Simulation summary

HSE06 (relaxed in HSE06) run on molecular O2 at an interstitial site in a-InGaZnO4 with a reduced density of 5.53 g/cm³, void-adjacent site where it sits as triplet O2 in charge state 0, neither O bonded to a metal (remark: a learned potential made the glass; not checked against measurements, and a related check on crystals missed; one site in one model) finished: charge-state transition level (0/2-) under the CBM = 0.59 eV